{"formula": "wurtz-stannite copper zinc silicon sulfide", "xc": "HSE06+D3", "heat of formation [eV per atom]": -0.69}